First-principles data

Cs2TeBr4I2 in #139 was studied in HISS (remark: without LO-TO splitting), where its highest optical phonon frequency at Γ equals 183 cm⁻¹.

BaSb2Te4 in #166 was studied in DFT-HSE06, where its calculated Eg equals 0.71 eV.

Within DFT-PBEsol, Sr2ScNbO6 in #12 is found to have a Voigt–Reuss–Hill shear modulus of 70.20 GPa, an E_Hill of 183.8 GPa, a VRH Poisson's ratio of 0.309, a vL (polycrystal) of 6.945 km/s and a polycrystalline shear wave velocity of 3.652 km/s.

Within PET-OMAD-S (machine-learned potential), NaIrSe2 in #166 is found to have a cell volume per atom of 20.1 A^3/atom.

Within PBE0, Zn2PbSeS3 in #8 is found to have a cell volume per atom of 24.1 A^3/atom.

SrPd5 in #191 was studied in PET-OMAD-S (machine-learned potential), where its B0 equals 126 GPa.

Within EAM (force field), MgZrNi2 in #225 (under +2.25% shear between [001] and [110]) is found to have a strain energy per atom of 1.731 meV per atom and a σ_shear of 1.541 GPa.

ScSbO4 in P21/c was studied in DFT-r2SCAN, where its lowest optical-branch frequency at the BZ center (negative for an imaginary mode) equals 122.3 cm⁻¹, its average κL at 300 K equals 21.47 W/m-K and its isotropic average of the lattice thermal conductivity tensor at 300 K in the absence of isotopic disorder equals 21.55 W/m-K.

Within PET-OMAD-S (machine-learned potential), GaAl2P3 in #71 (remark: without LO-TO splitting) is found to have a highest optical phonon frequency at Γ of 311 cm⁻¹.

LaPd4In2 in #139 was studied in DFT-r2SCAN, where its enthalpy of formation equals -0.76 eV atom⁻¹.

LaInS2 in #166 was studied in TM, where its enthalpy of formation equals -1.45 eV atom⁻¹.

Within vdW-DF3-opt2, KNa2Sc3Se6 in Cm (remark: doubtful) is found to have an average electron effective mass of 0.85 m0.

Na5BrI4 in I4/mmm was studied in mBEEF, where its mh* (harmonic average over directions) equals 1.152 m0.

Within optPBE-vdW, HfCr2SiC4 in P3m1 (remark: doubtful: the average over energy may be far from the value at the Fermi level itself, and can even change the other way) is found to have a density of states within about 0.2 eV of the Fermi energy of 0.451 states/eV per atom.

MgHg2Zn3Te6 in P3m1 was studied in DFT-HSE06 (remark: without LO-TO splitting), where its highest optical phonon frequency at Γ equals 275 cm⁻¹.

Within SevenNet-0 (machine-learned potential), Ga2SSe2 in #8 (remark: without LO-TO splitting) is found to have a highest optical phonon frequency at Γ of 279 cm⁻¹.